First-principles data

Task: estimate the MACE-MPA-0 (machine-learned potential) result for TaW6 (R-3m).
Answer: second-order elastic constant C44 154.0 GPa, VRH Poisson's ratio 0.326, longitudinal sound speed in the polycrystalline material 5.394 km s⁻¹, S-wave velocity of the polycrystalline material 2.743 km s⁻¹ and Debye temperature ΘD from the average sound velocity 360.9 K

Task: estimate the Stillinger-Weber (force field) result for Hg3Cd2SSe4 (R3m).
Answer: second-order elastic constant C44 22.11 GPa, VRH Poisson's ratio 0.303, longitudinal sound speed in the polycrystalline material 3.495 km s⁻¹, S-wave velocity of the polycrystalline material 1.858 km s⁻¹ and Debye temperature ΘD from the average sound velocity 205.2 K